DFT results

mercury cadmium telluride (HgCd3Te4) [I-42m, No. 121], Cd-on-Hg antisite defect, under the most favorable growth conditions for the defect | r2SCAN+rVV10 with HSE06 band edges | defect formation energy of the 0 charge state for EF at the valence band edge -0.02 eV
zinc-blende CdTe [F-43m, No. 216], As-vacancy pair (As(Te)–Vac(Te)) | HSE06 (remark: the host may rearrange around As_Te(+1)) | binding energy (Fermi level at the valence band maximum, energy cost of separating the pair) 0.24 eV
Ge5SeTe4 [C2/m, No. 12], (31-2)-oriented surface, outermost layer Ge5SeTe4, subsurface Ge5SeTe4, from the bulk band edges | r2SCAN+rVV10 | ionisation energy 4.06 eV
Ag2BaSSe3V [P1, No. 1], (100)-oriented surface, outermost layer half a plane of Ba, subsurface Se | r2SCAN+rVV10 | workfunction 3.40 eV